Q: What does HSE03 give for tetragonal Rh₃Cu in P4/mmm, tetragonal (remark: doubtful)?
A: The mean Fermi velocity is 5.227 10⁵ m/s.

Task: estimate the PBEsol+SOC result for hexagonal HfAgGe in P6̄m2, hexagonal (remark: doubtful).
Answer: mean Fermi velocity 2.838 10⁵ m/s

Task: estimate the vdW-DF2 result for trigonal PdPtSb₂ in P3̄m1, trigonal (remark: doubtful).
Answer: mean Fermi velocity 6.936 10⁵ m/s

Task: estimate the WC result for hexagonal AuZn in P6̄m2, hexagonal (remark: doubtful).
Answer: mean Fermi velocity 9.888 10⁵ m/s

Task: estimate the AM05 result for TaNi2Al in P4/mmm (remark: doubtful).
Answer: mean Fermi velocity 4.366 10⁵ m/s

Task: estimate the vdW-DF-C09 result for cubic CaYAgZn in F4̄3m, cubic (remark: doubtful).
Answer: mean Fermi velocity 4.530 10⁵ m/s

Task: estimate the HISS result for tetragonal Sc₂AuIn in P4/mmm, tetragonal (at 0.5 GPa) (remark: doubtful).
Answer: mean Fermi velocity 6.900 10⁵ m/s

Q: What does rSCAN give for cubic Ir₃Ru in Pm3̄m, cubic (remark: doubtful)?
A: The mean Fermi velocity is 6.627 10⁵ m/s.

Task: estimate the LDA result for cubic WTa in Fd3̄m, cubic (remark: doubtful).
Answer: mean Fermi velocity 7.224 10⁵ m/s

Task: estimate the rev-vdW-DF2 result for tetragonal Ni₂AuIn in P4/mmm, tetragonal (on the lattice of Pd2AuIn) (remark: doubtful).
Answer: mean Fermi velocity 2.546 10⁵ m/s

Q: What does HSE06 give for tetragonal Sc₂RuPt in P4/mmm, tetragonal (remark: doubtful)?
A: The mean Fermi velocity is 6.810 10⁵ m/s.

Task: estimate the HSE06 result for Cu3Au-type Pt₃Cd (remark: doubtful).
Answer: mean Fermi velocity 4.990 10⁵ m/s